At the r²SCAN+U level, the (10-3) surface of Cs7Mo3O13 (space group P-1) (on: anion) shows an adsorption energy of H on an anion of -2.68 eV. According to DFT-r2SCAN, the (010) facet of Ba4CuNiTi2O12 (space group Cm, No. 8) (on: anion) has an adsorption energy of H on an anion of -2.53 eV. At the DFT-r2SCAN level, the (11-20) facet of LiCa3CuO6 (space group R-3c, No. 167) (on: anion) shows an adsorption energy of H on an anion of -2.31 eV. At the r²SCAN+U with 4 eV on Co level, the (110) facet of CoAsO4 (space group I41md, No. 109) (on: anion, u: Co 4) shows an adsorption energy of H on an anion of -2.25 eV.